Al$_{0.75}$Sc$_{0.25}$N in the NaCl (B1) structure containing 2.08% zinc and 2.08% silicon on the metal sites, no applied stress, one SQS realization with cell contents Al$_{34}$Sc$_{12}$SiZnN$_{48}$ / r²SCAN+rVV10 / average Bader charge per Al atom 2.53 e / average Bader charge per Sc atom 1.89 e / average Bader charge per Zn atom 1.17 e / average Bader charge per Si atom 3.10 e / average Bader charge per N atom -2.35 e